formula  system  method  remark  net areal density of Rh atoms added per cycle at 300 °C [atoms/nm²]
thermal ALD of Rh on Rh(100) from [RhCl(PF3)2]2, then CH3OH  doses: 10 Pa for 2 s then 100 Pa for 10 s, with 5 s purges  a mean-field microkinetic model on rev-vdW-DF2 (worse than guessing on published processes)  this model missed its lab check; self-limited growth; not yet steady  6.4